At the DFT-PBEsol level, YZr4C4N in #139 shows a ΔE_f of -1.1 eV atom⁻¹. According to G0W0 with spin-orbit coupling, CaZrO3 in R3c has a calculated band-gap energy of 6.7 eV. At the G₀W₀@r2SCAN level, CsLiO in #14 shows a calculated fundamental band gap from G₀W₀ of 4.54 eV. According to DFT-r2SCAN, BaSr3Be4F16 in P1 has a ΔE_f of -3.9 eV atom⁻¹. At the DFT-r2SCAN level, Nb5GaGe3 in #193 shows a ΔE_f of -0.5 eV atom⁻¹. At the DFT-HSE06 level, ordered AlSb0.5As0.5 in #31 shows a calculated band-gap energy of 1.6 eV. At the r2SCAN+rVV10 level, Rb3Au in Cmcm shows a cell volume per atom of 54 Å3/atom. At the DFT-r2SCAN level, a SrAl2Ge2(001) slab in #139 (alternative termination) shows a surface energy of 1.0 J m-2. According to DFT-r2SCAN, Ti8GaC4 in I4/m has a calculated density of 4.80 g/cm^3, a formation energy with respect to competing phases of 54 meV/atom, a cohesive energy of 6.20 eV atom⁻¹ and a N(E_F) of 0.59 per eV per atom. According to DFT-r2SCAN, ordered Ba0.5Ca0.5ZrO3 in #31 has a magnetization M of 0.0 μB per atom. At the r2SCAN+rVV10 level, actinium iodide in #63 shows a ΔE_f of -1.8 eV atom⁻¹. At the first-order quasi-harmonic phonons in HSE06 (with r2SCAN's k-mesh correction) level, ordered SrGe0.25Si0.75O4H2 in #3 shows a V(300 K) from first-order QHA with HSE06 of 11.20 Å3/atom and a degree of cancellation of the positive part of the thermal expansion by negative-γ phonon modes at 300 K with the HSE06 hybrid functional of 0.00 %. At the HSE06+D3 level, Ga11N11HF in Pmn21 shows a calculated band-gap energy of 3.5 eV. According to DFT-HSE06, barium bismuth titanate in #1 has a calculated band-gap energy of 3.8 eV. Experimentally, BaBi4Ti4O15 (orthorhombic Aurivillius, Cmc21) has an optical gap of 3.2 eV (direct, UV-vis absorption). According to DFT-PBEsol, Pr3Si2 in #148 has a bulk modulus B of 52 GPa. At the r2SCAN+rVV10 level, CsTi3Bi3 in #12 (remark: the magnetic order is undecided) shows a maximum magnetic moment on an individual atom of 0.86 μ_B, a μ_0M of 0.00 T, a spin polarization ratio at the Fermi energy (absolute value) of 0.00 % and an energy by which FM order is favored over the best competing order of -4 meV per magnetic atom.